Computed values

1. hexagonal HfZrCSe (space group P-6m2, #187): HSE E_f -1.36 eV per atom